Calculated properties

[r2SCAN+rVV10] CeK2Se3 in C2/m: density-of-states mass of conduction electrons = 29 m₀, effective DOS N_c (T = 300 K) = 3.9e+21 cm⁻³, energy difference between the first and second conduction bands = 0.00 eV, hole mass = 4.5 m₀, valence-band density-of-states effective mass = 12 m₀, effective density of states at the valence band edge at 300 K = 9.8e+20 cm⁻³
[r²SCAN] Cd2Li2O3 in C2/m: average partial charge on lithium by Bader partitioning = 0.88 e, average partial charge on cadmium by Bader partitioning = 1.18 e, average partial charge on oxygen by Bader partitioning = -1.37 e
[r²SCAN] InNi2Tm4Ge4 in C2/m: CIELAB lightness = 76, redness (a*) = -1, CIELAB yellow-blue coordinate b* = 3, C* value in CIELAB color space = 3
[r2SCAN+U] RbYPuCl6 in P-31c: spin splitting between the valence band edges = 4.91 eV, energy separation between the spin-up and spin-down conduction band minima = 0.13 eV